Simulation summary

* W₂MnFe (P4/mmm): r²SCAN maximum atomic magnetic moment μ_max 2.42 Bohr magnetons, volume magnetization μ_0M 0.74 T, absolute DOS spin polarization at E_F 52 %, lowest energy among non-FM spin configurations, referenced to FM 8.6 meV per magnetic atom